{"compound": "ZnGeN2", "space_group": "P-4m2, #115", "system": "temperature: 300", "method": "Boltzmann equation in PET-MAD, on a structure that the potential relaxed and DFT didn't", "MLIP-BTE fraction of phonon thermal conductivity arising from intermode tunneling at room temperature [%]": 0.13, "proportion of heat-carrying phonon scattering due to 4-phonon interactions at room temperature (Peierls-Boltzmann equation, machine-learning force field) [%]": 3.3, "Λ50 at room temperature (phonon BTE, MLIP) [nm]": 213.5, "phonon thermal conductivity along a at room temperature from the BTE with MLIP force constants [W/(m·K)]": 75.82, "bb component of the lattice thermal conductivity tensor at room temperature (BTE with MLIP force constants) [W/(m·K)]": 75.82, "MLIP-based BTE lattice thermal conductivity along c at room temperature [W/(m·K)]": 63.90}
{"compound": "W6MgO12", "space_group": "R3, #146", "system": "temperature: 300", "method": "Boltzmann equation in PET-MAD, on a structure that the potential relaxed and DFT didn't", "MLIP-BTE fraction of phonon thermal conductivity arising from intermode tunneling at room temperature [%]": 1.61, "proportion of heat-carrying phonon scattering due to 4-phonon interactions at room temperature (Peierls-Boltzmann equation, machine-learning force field) [%]": 3.5, "Λ50 at room temperature (phonon BTE, MLIP) [nm]": 149.3, "phonon thermal conductivity along a at room temperature from the BTE with MLIP force constants [W/(m·K)]": 7.17, "bb component of the lattice thermal conductivity tensor at room temperature (BTE with MLIP force constants) [W/(m·K)]": 7.17, "MLIP-based BTE lattice thermal conductivity along c at room temperature [W/(m·K)]": 13.90}
{"compound": "Mn2TlO5", "space_group": "Pbam, #55", "system": "temperature: 300", "method": "Boltzmann equation in PET-OMat, on a structure that the potential relaxed and DFT didn't", "MLIP-BTE fraction of phonon thermal conductivity arising from intermode tunneling at room temperature [%]": 16.95, "proportion of heat-carrying phonon scattering due to 4-phonon interactions at room temperature (Peierls-Boltzmann equation, machine-learning force field) [%]": 9.5, "Λ50 at room temperature (phonon BTE, MLIP) [nm]": 7.8, "phonon thermal conductivity along a at room temperature from the BTE with MLIP force constants [W/(m·K)]": 2.09, "bb component of the lattice thermal conductivity tensor at room temperature (BTE with MLIP force constants) [W/(m·K)]": 2.42, "MLIP-based BTE lattice thermal conductivity along c at room temperature [W/(m·K)]": 3.52}
{"compound": "SnGa4Zn6Rb4Sb12", "space_group": "I-43m, #217", "system": "temperature: 300", "method": "Boltzmann equation in PET-MAD, on a structure that the potential relaxed and DFT didn't", "MLIP-BTE fraction of phonon thermal conductivity arising from intermode tunneling at room temperature [%]": 9.88, "proportion of heat-carrying phonon scattering due to 4-phonon interactions at room temperature (Peierls-Boltzmann equation, machine-learning force field) [%]": 12.0, "Λ50 at room temperature (phonon BTE, MLIP) [nm]": 40.9, "phonon thermal conductivity along a at room temperature from the BTE with MLIP force constants [W/(m·K)]": 1.77, "bb component of the lattice thermal conductivity tensor at room temperature (BTE with MLIP force constants) [W/(m·K)]": 1.77, "MLIP-based BTE lattice thermal conductivity along c at room temperature [W/(m·K)]": 1.77}
{"compound": "MgGeN2", "space_group": "I-42d, #122", "system": "temperature: 300", "method": "Boltzmann equation in PET-MAD, on a structure that the potential relaxed and DFT didn't", "MLIP-BTE fraction of phonon thermal conductivity arising from intermode tunneling at room temperature [%]": 0.59, "proportion of heat-carrying phonon scattering due to 4-phonon interactions at room temperature (Peierls-Boltzmann equation, machine-learning force field) [%]": 1.5, "Λ50 at room temperature (phonon BTE, MLIP) [nm]": 160.9, "phonon thermal conductivity along a at room temperature from the BTE with MLIP force constants [W/(m·K)]": 61.45, "bb component of the lattice thermal conductivity tensor at room temperature (BTE with MLIP force constants) [W/(m·K)]": 61.45, "MLIP-based BTE lattice thermal conductivity along c at room temperature [W/(m·K)]": 64.44}
{"compound": "InCd2AgS4", "space_group": "I-42m, #121", "system": "temperature: 300", "method": "Boltzmann equation in PET-MAD, on a structure that the potential relaxed and DFT didn't", "MLIP-BTE fraction of phonon thermal conductivity arising from intermode tunneling at room temperature [%]": 8.52, "proportion of heat-carrying phonon scattering due to 4-phonon interactions at room temperature (Peierls-Boltzmann equation, machine-learning force field) [%]": 35.5, "Λ50 at room temperature (phonon BTE, MLIP) [nm]": 13.1, "phonon thermal conductivity along a at room temperature from the BTE with MLIP force constants [W/(m·K)]": 1.25, "bb component of the lattice thermal conductivity tensor at room temperature (BTE with MLIP force constants) [W/(m·K)]": 1.25, "MLIP-based BTE lattice thermal conductivity along c at room temperature [W/(m·K)]": 1.21}
{"compound": "GeSi", "space_group": "P-3m1, #164", "system": "temperature: 300", "method": "Boltzmann equation in PET-MAD, on a structure that the potential relaxed and DFT didn't", "MLIP-BTE fraction of phonon thermal conductivity arising from intermode tunneling at room temperature [%]": 0.43, "proportion of heat-carrying phonon scattering due to 4-phonon interactions at room temperature (Peierls-Boltzmann equation, machine-learning force field) [%]": 5.9, "Λ50 at room temperature (phonon BTE, MLIP) [nm]": 123.9, "phonon thermal conductivity along a at room temperature from the BTE with MLIP force constants [W/(m·K)]": 47.39, "bb component of the lattice thermal conductivity tensor at room temperature (BTE with MLIP force constants) [W/(m·K)]": 47.39, "MLIP-based BTE lattice thermal conductivity along c at room temperature [W/(m·K)]": 21.00}
{"compound": "V2O5", "space_group": "P4/n", "system": "temperature: 300", "method": "Boltzmann equation in PET-MAD, on a structure that the potential relaxed and DFT didn't", "MLIP-BTE fraction of phonon thermal conductivity arising from intermode tunneling at room temperature [%]": 13.19, "proportion of heat-carrying phonon scattering due to 4-phonon interactions at room temperature (Peierls-Boltzmann equation, machine-learning force field) [%]": 13.3, "Λ50 at room temperature (phonon BTE, MLIP) [nm]": 13.8, "phonon thermal conductivity along a at room temperature from the BTE with MLIP force constants [W/(m·K)]": 4.95, "bb component of the lattice thermal conductivity tensor at room temperature (BTE with MLIP force constants) [W/(m·K)]": 4.95, "MLIP-based BTE lattice thermal conductivity along c at room temperature [W/(m·K)]": 1.42, "observed": "V2O5 (Pmmn): thermal conductivity 4.4 W/(m K) (298 K)"}
{"compound": "CuHoO2", "space_group": "P6_3/mmc, #194", "system": "temperature: 300", "method": "Boltzmann equation in PET-OMat, on a structure that the potential relaxed and DFT didn't", "MLIP-BTE fraction of phonon thermal conductivity arising from intermode tunneling at room temperature [%]": 0.66, "proportion of heat-carrying phonon scattering due to 4-phonon interactions at room temperature (Peierls-Boltzmann equation, machine-learning force field) [%]": 11.8, "Λ50 at room temperature (phonon BTE, MLIP) [nm]": 159.6, "phonon thermal conductivity along a at room temperature from the BTE with MLIP force constants [W/(m·K)]": 16.14, "bb component of the lattice thermal conductivity tensor at room temperature (BTE with MLIP force constants) [W/(m·K)]": 16.14, "MLIP-based BTE lattice thermal conductivity along c at room temperature [W/(m·K)]": 21.51}
{"compound": "YBO3", "space_group": "C2/c, #15", "system": "temperature: 300, grain: 20", "method": "Boltzmann equation in PET-MAD, on a structure that the potential relaxed and DFT didn't", "MLIP-BTE fraction of phonon thermal conductivity arising from intermode tunneling at room temperature [%]": 6.70, "proportion of heat-carrying phonon scattering due to 4-phonon interactions at room temperature (Peierls-Boltzmann equation, machine-learning force field) [%]": 3.1, "Λ50 at room temperature (phonon BTE, MLIP) [nm]": 51.4, "phonon thermal conductivity along a at room temperature from the BTE with MLIP force constants [W/(m·K)]": 5.80, "bb component of the lattice thermal conductivity tensor at room temperature (BTE with MLIP force constants) [W/(m·K)]": 6.10, "MLIP-based BTE lattice thermal conductivity along c at room temperature [W/(m·K)]": 7.06}
{"compound": "AgBe2AlO4", "space_group": "R-3m", "system": "temperature: 300", "method": "Boltzmann equation in PET-MAD, on a structure that the potential relaxed and DFT didn't", "MLIP-BTE fraction of phonon thermal conductivity arising from intermode tunneling at room temperature [%]": 0.52, "proportion of heat-carrying phonon scattering due to 4-phonon interactions at room temperature (Peierls-Boltzmann equation, machine-learning force field) [%]": 5.5, "Λ50 at room temperature (phonon BTE, MLIP) [nm]": 40.5, "phonon thermal conductivity along a at room temperature from the BTE with MLIP force constants [W/(m·K)]": 86.49, "bb component of the lattice thermal conductivity tensor at room temperature (BTE with MLIP force constants) [W/(m·K)]": 86.49, "MLIP-based BTE lattice thermal conductivity along c at room temperature [W/(m·K)]": 19.47}
{"compound": "SiO2", "space_group": "I-42d, #122", "system": "temperature: 300", "method": "Boltzmann equation in PET-MAD, on a structure that the potential relaxed and DFT didn't", "MLIP-BTE fraction of phonon thermal conductivity arising from intermode tunneling at room temperature [%]": 4.43, "proportion of heat-carrying phonon scattering due to 4-phonon interactions at room temperature (Peierls-Boltzmann equation, machine-learning force field) [%]": 23.2, "Λ50 at room temperature (phonon BTE, MLIP) [nm]": 12.3, "phonon thermal conductivity along a at room temperature from the BTE with MLIP force constants [W/(m·K)]": 13.14, "bb component of the lattice thermal conductivity tensor at room temperature (BTE with MLIP force constants) [W/(m·K)]": 13.14, "MLIP-based BTE lattice thermal conductivity along c at room temperature [W/(m·K)]": 10.99, "observed": "SiO2 (quartz, P3121): thermal conductivity 7.243 W/(m K) (single crystal, in the basal plane, 273 K); SiO2 (α): thermal conductivity 12 W/(m K) (along c, 300 K)"}